When Fe<sub>5</sub>O<sub>9</sub>Tl<sub>2</sub> [P-3m1, trigonal] is calculated with DFT-r2SCAN, the net magnetic moment μ is 0.00 μB per atom. We ran HSEsol on Cs<sub>2</sub>O<sub>4</sub>Te [Pnma, orthorhombic] and found that its net magnetic moment μ is 0.00 μB per atom. When La2Mn2I [P4/mbm] is calculated with DFT-PBE, the net magnetic moment μ is 1.11 μB per atom. We ran r2SCAN+rVV10 on Ba2SbCl [Fm-3m] and found that its net magnetic moment μ is 0.00 μB per atom.